Computed values

monoclinic MnO6Si2Zn (space group #15) was studied in HSE06, on the structure from r²SCAN, where its electronic dielectric constant equals 3.04.

Within r²SCANh, tetragonal Ag2BeGeSe4 (space group #82) is found to have an electronic dielectric constant of 7.23, a lowest zone-center optical phonon frequency of 28 cm^-1 and an ω_max(Γ) with LO–TO splitting of 486 cm^-1.

monoclinic ordered ZrSe1.5S1.5 (space group #6) was studied in r2SCAN, where its electronic dielectric constant equals 7.91.

cubic F10KY3 was studied in r²SCAN0, where its electronic dielectric constant equals 2.21, its lowest zone-center optical phonon frequency equals 68 cm^-1 and its ω_max(Γ) with LO–TO splitting equals 567 cm^-1.

melilite-type CoK2O7V2 was studied in HSE06, on the structure from r²SCAN+U, where its electronic dielectric constant equals 2.98.

trigonal O6SnTi2 (space group #162) was studied in r2SCAN, where its electronic dielectric constant equals 5.65, its lowest zone-center optical phonon frequency equals -23 cm^-1 and its ω_max(Γ) with LO–TO splitting equals 768 cm^-1.

monoclinic Ge2MnO6Sr (space group #15) was studied in HSE06, on the structure from r²SCAN+U, where its electronic dielectric constant equals 3.28.

Within r2SCAN, rhombohedral Ga2HgSe2 (space group #166) is found to have an electronic dielectric constant of 7.23.

Within r²SCANh, Ruddlesden-Popper Ca3O7Ti2 is found to have an electronic dielectric constant of 4.58, a lowest zone-center optical phonon frequency of 110 cm^-1 and an ω_max(Γ) with LO–TO splitting of 824 cm^-1.

Within r2SCAN, Ba3V2O8 (space group R-3m) is found to have an electronic dielectric constant of 3.68, a lowest optical phonon frequency of 41 cm^-1, an ω_max(Γ) with LO–TO splitting of 935 cm^-1, a maximum principal refractive index n_max of 1.93 and a maximum principal value of the vanadium Born effective charge tensor of 3.46 e.

Within HSEsol, CuAu-ordered GaSb0.5As0.5 (space group #115) is found to have an electronic dielectric constant of 12.79, a lowest zone-center optical phonon frequency of 68 cm^-1 and an ω_max(Γ) with LO–TO splitting of 267 cm^-1.

triclinic tetravanadium heptoxide (space group #2) was studied in PBEsol+U, where its electronic dielectric constant equals 12.34, its lowest optical phonon frequency equals 158 cm^-1, its ω_max(Γ) with LO–TO splitting equals 724 cm^-1, its maximum principal refractive index n_max equals 4.00 and its maximum principal value of the vanadium Born effective charge tensor equals 6.44 e.

BaAlBO4 (space group Cm) was studied in HSE06, where its electronic dielectric constant equals 2.77, its lowest zone-center optical phonon frequency equals 60 cm^-1 and its ω_max(Γ) with LO–TO splitting equals 1076 cm^-1.

Within r²SCANh, rhombohedral magnesium orthotellurate (space group #148) is found to have an electronic dielectric constant of 3.02, a lowest zone-center optical phonon frequency of 154 cm^-1 and an ω_max(Γ) with LO–TO splitting of 822 cm^-1.

Within r²SCANh, rhombohedral Li2O11Ta4 (space group #167) is found to have an electronic dielectric constant of 4.44, a lowest zone-center optical phonon frequency of 62 cm^-1 and an ω_max(Γ) with LO–TO splitting of 931 cm^-1.

Within HSE06, on the structure from r²SCAN+U, monoclinic Fe2Li4O10Si3 (space group #15) is found to have an electronic dielectric constant of 2.78.